First-principles data

Task: estimate the r2SCAN with HSE06 band edges result for Gd on In's site in InAl3As4 (P-43m) (an ordered alloy, in the growth that favours it most, with chemical potentials relative to the elements of -3.61 eV for Gd and -0.78 eV for In) (remark: the defect may not keep this charge in a larger cell; the guest's 4f shell is frozen; not checked against measurements).
Answer: E_f(q = +1, E_F = E_VBM) 2.50 eV and E_f(q = -1, E_F = E_VBM) 4.67 eV

Q: What does r2SCAN with HSE06 band edges + a polaron self-interaction correction give for beryllium incorporated on the lanthanum sublattice (BeLa) in rhombohedral perovskite AlLaO3 (dopant-favourable growth limit, (Δμ_Be, Δμ_La) = (-4.85, -8.07) eV with respect to the elements) (remark: not checked against measurements)?
A: The E_f(q = 0, E_F = E_VBM) is 3.97 eV.

Task: estimate the r2SCAN with HSE06 band edges result for tantalum incorporated on the gallium sublattice (TaGa) in ordered Ga0.75Al0.25P (P-43m) (atomically ordered alloy, growth limit most favourable to defect formation, tantalum and gallium chemical potentials of -1 and 0 eV, respectively, measured from the elements) (remark: not checked against measurements).
Answer: E_f(q = +2, E_F = E_VBM) 1.64 eV, E_f(q = +1, E_F = E_VBM) 2.08 eV, E_f(q = 0, E_F = E_VBM) 3.10 eV, E_f(q = -1, E_F = E_VBM) 5.29 eV and formation energy with the Fermi level at midgap 3.10 eV

Q: What does r2SCAN with HSE06 band edges give for iron incorporated on the lead sublattice (FePb) in orthorhombic ZrPbO3 (Wyckoff 4g site, 4 O neighbours at a mean 2.50 Å, under the growth conditions most favourable to it, Δμ_Fe = -0.53 eV, Δμ_Pb = 0 eV) (remark: not checked against measurements)?
A: The E_f(q = -3, E_F = E_VBM) is 11.82 eV, the E_f(q = -4, E_F = E_VBM) is 15.64 eV and the formation energy with the Fermi level at midgap is 1.52 eV.

Q: What does r2SCAN+rVV10 with HSE06 band edges give for gallium incorporated on the bismuth sublattice (GaBi) in BiSbTe3 (P2/m) (atomically ordered alloy, growth limit most favourable to defect formation, gallium and bismuth chemical potentials of -0.62 and -0.34 eV, respectively, measured from the elements) (remark: an unsure finite-size correction; not checked against measurements)?
A: The E_f(q = 0, E_F = E_VBM) is 0.62 eV and the formation energy with the Fermi level at midgap is 0.62 eV.

Q: What does r2SCAN+rVV10 with HSE06 band edges give for niobium incorporated on the indium sublattice (NbIn) in zinc-blende InSb (dopant-favourable growth limit, (Δμ_Nb, Δμ_In) = (-0.46, -0.12) eV with respect to the elements) (remark: an unsure finite-size correction; a lower state may be missing; not checked against measurements)?
A: The E_f(q = +1, E_F = E_VBM) is 2.20 eV.

Task: estimate the r2SCAN with HSE06 band edges result for iridium incorporated on the gallium sublattice (IrGa) in ordered Ga0.25Al0.75P (P-43m) (atomically ordered alloy, growth limit most favourable to defect formation, iridium and gallium chemical potentials of -1.21 and -0.42 eV, respectively, measured from the elements) (remark: an unsure finite-size correction; not checked against measurements).
Answer: E_f(q = -3, E_F = E_VBM) 10.05 eV

Task: estimate the r2SCAN with HSE06 band edges result for niobium incorporated on the aluminum sublattice (NbAl) in rhombohedral AlF3 (dopant-favourable growth limit, (Δμ_Nb, Δμ_Al) = (-1.12, -4.14) eV with respect to the elements) (remark: an unsure finite-size correction; not checked against measurements).
Answer: E_f(q = +2, E_F = E_VBM) -8.52 eV